| compound | space group | system | method | result | lab value |
|---|---|---|---|---|---|
| Nb3Mo2 | Fmmm, orthorhombic | - | DFT (PBEsol) | volume 17 Å³/atom | - |
| Sr2CuSi | Amm2, orthorhombic | - | DFT (PBEsol) | volume 27 Å³/atom | - |
| B2 CoFe | Pm-3m | - | r²SCAN+rVV10 | magnetic moment 2.4 μB/atom | saturation moment per atom 2.42 μB (ordered alloy) |
| V4AlC2P | P-6m2, hexagonal | - | r²SCAN+D3(BJ)-ATM | density of states within about 0.2 eV of the Fermi level 0.438 states/eV per atom | - |
| ZnBiCl | Cmcm, orthorhombic | - | rVV10 | volume 29 Å³/atom | - |
| SrAu2AgGe | Imm2 | - | r²SCAN+SOC | formation energy -0.5 eV/atom | - |
| AuGaSn | F-43m, cubic | - | vdW-DF3-opt1 | volume 22 Å³/atom | - |
| In3AlAsSb3 | Amm2, orthorhombic | - | MS-PBEl | formation energy -0.2 eV/atom | - |
| MnPdNi2 | C2/m, monoclinic | - | DFT (r2SCAN) | lattice constant a 5.224 Å; lattice constant b 5.228 Å; lattice constant c 3.653 Å; density 9.278 g/cm³; mean distance to the nearest neighbour 2.598 Å; mean distance from Pd to its 12 nearest neighbours 2.603 Å | - |
| Ta4ZnGeC2 | P-6m2, hexagonal | in the V4ZnGeC2 lattice | DFT (PBEsol) | resistivity at 300 K 27 μΩ cm | - |
| NbP2 | C2/m | +1.2% uniaxial strain along [010] | PBEsol+DMFT | largest lasting moment of a d shell in the paramagnet 0.000 μB; largest instantaneous moment of a d shell 1.696 μB; mass enhancement of the quasiparticles 1.045 | - |
| PtPd3 | R-3m, rhombohedral | - | DFT (PBEsol) | density of states within about 0.2 eV of the Fermi level 2.032 states/eV per atom; mean Fermi velocity 3.048 10⁵ m/s | - |
| Al3P2Sb | P3m1 | -0.8% uniaxial strain along [11-20] | DFT (r2SCAN) | calculated band gap 0.4 eV | - |
| BaLa2Cd | P4mm, tetragonal | - | hybrid DFT (HSE06) | calculated band gap 0.0 eV | - |
| NbPt2S2Se4 | P3m1 | - | r²SCAN+rVV10 | density of states within about 0.2 eV of the Fermi level 0.291 states/eV per atom | - |
| Na2LiAsSe4 | I-4, tetragonal | - | DFT (PBEsol) | electron effective mass 1.03 m_e | - |